Calculated properties

DFT (r2SCAN) run on defect chalcopyrite cadmium aluminum selenide, +1.6% biaxial strain in the (001) plane, other dimensions held finished: E_strain = 2.957 meV atom⁻¹, avg. in-plane stress (+ = tension) = 1.213 GPa
DFT (PBEsol) run on Fe6CoSi (P4/mmm), +1.5% biaxial strain in the (110) plane (remark: doubtful) finished: E_strain = 3.344 meV atom⁻¹
DFT (r2SCAN) run on Hg₂Mg₃SSe₄ (R3m), +0.8% uniaxial strain along [0001] finished: E_strain = 0.328 meV atom⁻¹, σ_uniaxial (tensile > 0) = 0.509 GPa
PET-OMat-S (machine-learned potential) run on beryllium zinc selenide (BeZnSe₂) (Cm), +0.8% uniaxial strain along [010] finished: E_strain = 0.358 meV atom⁻¹, σ_uniaxial (tensile > 0) = 0.724 GPa